In3PtY8 (P6_3mc); r²SCAN; Fermi-level density of states g(E_F) in the presence of SOC: 0.49 per eV per atom
C4H16Mn2N2O14P2 (P2_1/c); r2SCAN+U+rVV10; antiferromagnetic-to-paramagnetic transition temperature: 3.9 K; mean-field ordering temperature: 9.4 K; Curie-Weiss temperature θ_CW: -9.2 K; spin-wave bandwidth: 0.90 meV; maximum magnon velocity: 0.42 km s⁻¹; slowest spin-wave velocity v_sw: 0.27 km s⁻¹